Calculated properties

HfS1.487O0.513 in P-3m1, random alloy / HSE / calculated band gap with SOC: 2.43 eV
Sr<sub>0.25</sub>Ca<sub>0.75</sub>MoO<sub>4</sub> in I4<sub>1</sub>/a, random alloy / HSE / calculated band gap with SOC: 4.97 eV / calculated band gap bowing parameter: 0.02 eV